Computed values

According to HSE06@PBE, In3GaO6 (R3, no. 146) has a calculated electronic band gap of 2.6 eV.
According to DFT (PBE), CuAl3 (R-3m, no. 166) (remark: doubtful) has an average DOS within approximately ±0.2 eV of the Fermi level of 0.360 states/eV per atom.
At the SevenNet-0 (machine-learned potential) level, GeSiN2O (Cm, no. 8) shows a formation energy from the elements of -1.1 eV/atom.
According to DFT (PBEsol), YInN2 (P4/mmm, no. 123) (at the lattice parameters of YScN2) has a shear modulus (VRH average) of 124.1 GPa, a Hill-averaged Young's modulus of 311.3 GPa, a C11 of 378.5 GPa, a C12 of 128.8 GPa, a C13 of 121.4 GPa and a C33 of 397.5 GPa.